{"compound": "Mg2Pd4AuSb", "space_group": "R-3m", "method": "r²SCAN", "density [g/cm³]": 10}
{"compound": "MgCoAs₂O₇", "space_group": "P2₁/c", "method": "r2SCAN+U", "electron effective mass [electron masses]": 0.46}
{"compound": "Ca₅FePb₃", "space_group": "P6₃/mcm", "method": "r²SCAN", "states at the Fermi level per eV per atom of its element (Ca 3d)": 0.29, "states at the Fermi level per eV per atom of its element (Fe 3d)": 0.63, "states at the Fermi level per eV per atom of its element (Pb 6s)": 0.007, "states at the Fermi level per eV per atom of its element (Pb 6p)": 0.56}
{"compound": "YMg3Co", "space_group": "P21/m", "method": "r²SCAN", "volume [Å³ per atom]": 21}
{"compound": "Zr₂Co₂₁B₆", "space_group": "Fm3̄m", "method": "r²SCAN", "mean Bader basin volume (Zr) [Å³]": 11.9, "mean Bader basin volume (Co) [Å³]": 10.6, "mean Bader basin volume (B) [Å³]": 7.6}
{"compound": "MgVAs₂O₇", "space_group": "P2₁/c", "method": "HSE", "calculated band gap [eV]": 3.6}
{"compound": "RbMnBr2F", "space_group": "P4/mmm", "method": "r2SCAN+U+rVV10", "electrons per atom (filled shells, F 2p)": 5.7, "band centre from the valence band top (filled shells, F 2p) [eV]": -3.41}
{"compound": "Th₂Ga", "space_group": "I4/mcm", "method": "r²SCAN", "quadrupole coupling size (Ga) [MHz]": 26.7, "highest NQR line (Ga) [MHz]": 13.4}